| formula | space group | functional | result |
|---|---|---|---|
| La6GeP4 | Cmcm | r²SCAN+rVV10 | nearest-neighbour bond length d(La–P) 2.90 Å; nearest-neighbour bond length d(La–Ge) 3.06 Å |
| Ba2MgOsO6 | Fm-3m | DFT-r2SCAN | nearest-neighbour bond length d(Os–O) 1.93 Å; nearest-neighbour bond length d(Mg–O) 2.11 Å; nearest-neighbour bond length d(Ba–O) 2.86 Å |
| Mn2Pd3Sb | P-3m1 | DFT-r2SCAN | nearest-neighbour bond length d(Mn–Pd) 2.64 Å; nearest-neighbour bond length d(Pd–Sb) 2.75 Å |
| ScHfAg | C2/m | DFT-r2SCAN | closest Hf–Hf contact distance 2.88 Å; nearest-neighbour bond length d(Sc–Ag) 2.92 Å |